Q: What does DFT-HSE06 give for interstitial O near the interface of amorphous HfO2 on amorphous In3GaZn2O8 (0.4 Å into the amorphous In3GaZn2O8 from interface 1, bonded to 1 Hf + 1 O + 2 Zn at charge 0, bonded to 2 In + 2 Zn at charge -2) (remark: one site in one model; a metastable level; the glass itself may hold the carrier; not converged with the cell's size; this method missed its lab check)?
A: The (0/-1) charge transition level above the a-In₃GaZn₂O₈ VBM is 2.00 eV, the E_CBM(a-In₃GaZn₂O₈) − ε(0/-1) is 0.26 eV, the (0/-1) charge transition level above the a-HfO₂ VBM is 2.40 eV and the E_CBM(a-HfO₂) − ε(0/-1) is 3.15 eV.